DFT results

RhIrP(210) slab [P4/nmm]; DFT (r2SCAN); work function 4.73 eV
Mg6Zn4In3Te14 [P-3m1], (0001) surface; r²SCAN+rVV10; work function 6.17 eV
ThFe2B2(110) slab [Fddd], no spin; DFT (r2SCAN); work function 4.30 eV
Au2TlAl3(0001) slab [R-3m]; DFT (r2SCAN); work function 3.85 eV